First-principles data

Ta at the Σ7 (21-30)[0001] symmetric tilt grain boundary in hcp Ru, 1.64 solute atoms per nm²
functional: DFT (r2SCAN)
remark: this method missed its lab check
minimum segregation energy over all sites, relative to the most stable bulk Ru site (negative if bound): -1.02 eV